Calculated properties

At the r²SCAN level, TiCr3Al2 in P-3m1, no. 164 shows a formation energy per atom of -0.16 eV per atom.

According to r²SCAN, CuHfO3 in P-1, no. 2 has a formation energy per atom of -2.53 eV per atom.

At the r²SCAN+rVV10 level, GeBN2Cl in P3, no. 143 shows a formation energy per atom of -0.90 eV per atom.

At the r²SCAN+rVV10 level, Rb2MgSnTe4 in I-42m, no. 121 shows a formation energy per atom of -0.92 eV per atom.

At the r²SCAN+rVV10 level, Ca2NI in R-3m, no. 166 shows a formation energy per atom of -1.42 eV per atom.

At the r²SCAN level, AlTiTaO6 in P4_2nm, no. 102 shows a formation energy per atom of -3.24 eV per atom.

According to r²SCAN, FeIn4Si5 in P3m1, no. 156 has a formation energy per atom of -0.03 eV per atom.

At the r²SCAN level, CaZnSn2 in R3m, no. 160 shows a formation energy per atom of -0.40 eV per atom.

At the r²SCAN level, Ti5MoC2N4 in R3m, no. 160 shows a formation energy per atom of -1.48 eV per atom.

At the r²SCAN level, TiWO4 in P2_1/c, no. 14 shows a formation energy per atom of -2.69 eV per atom.

At the r²SCAN+U level, Ti2NbO5 in P1, no. 1 shows a formation energy per atom of -3.05 eV per atom.

According to r²SCAN+rVV10, MgBeSe2 in Pmn21 has a formation energy per atom of -1.17 eV per atom.

At the r²SCAN level, MgScN in P4/nmm, no. 129 shows a formation energy per atom of -1.44 eV per atom.

According to r²SCAN, ScTi4Mn2 in I4/mmm, no. 139 has a formation energy per atom of -0.02 eV per atom.

At the r²SCAN+U+rVV10 level, Y2BiNiO6 in P2_1/c, no. 14 shows a formation energy per atom of -2.59 eV per atom.

According to r²SCAN+rVV10, Mg3WP4 in P-1, no. 2 has a formation energy per atom of -0.54 eV per atom.

According to r²SCAN, Sr5VSb4 in R3, no. 146 has a formation energy per atom of -1.07 eV per atom.

According to r²SCAN, WCrTc2 in Fm-3m, no. 225 has a formation energy per atom of 0.04 eV per atom.

According to r²SCAN, NiNb2N4 in P2/c, no. 13 has a formation energy per atom of -0.72 eV per atom.

According to r²SCAN, TiIn in P4/mmm, no. 123 has a formation energy per atom of -0.26 eV per atom.

At the r²SCAN+U+rVV10 level, Co2SnO5 in C2/c, no. 15 (nonmagnetic calculation) shows a formation energy per atom of -1.41 eV per atom.

At the r²SCAN level, Sr7P2O4 in I4/mmm, no. 139 shows a formation energy per atom of -2.15 eV per atom.

According to r²SCAN, CoGa2Al6 in P-62m, no. 189 has a formation energy per atom of -0.12 eV per atom.

At the r²SCAN level, Bi2O3 in Pc shows a formation energy per atom of -1.19 eV per atom. Experiment gives Bi2O3 (α (bismite), P21/c) a formation enthalpy of -573.9 kJ/mol, or -1.1896 eV/atom (298 K).

At the r²SCAN level, K2ZnSi in Cmcm, no. 63 shows a formation energy per atom of -0.10 eV per atom.

At the r²SCAN level, TiNb2Fe2Co2Zn in P-4m2, no. 115 shows a formation energy per atom of -0.10 eV per atom.

According to r²SCAN, corundum-type vanadium(III) oxide in R-3c, no. 167 has a formation energy per atom of -2.65 eV per atom. Experiment gives it a formation enthalpy of -1210 kJ/mol (298 K).

At the r²SCAN+rVV10 level, MnTaNb2S6 in Cmc2_1, no. 36 shows a formation energy per atom of -1.25 eV per atom.

At the r²SCAN+U level, Ba2BiCoO5 in Pnma, no. 62 shows a formation energy per atom of -2.08 eV per atom.

According to r²SCAN, CaGaSb2 in Pmc2_1, no. 26 has a formation energy per atom of -0.57 eV per atom.

At the r²SCAN+U level, KCuVOF5 in Cc shows a formation energy per atom of -2.59 eV per atom.

According to r²SCAN+rVV10, PdZrF8 in Cccm, no. 66 has a formation energy per atom of -2.65 eV per atom.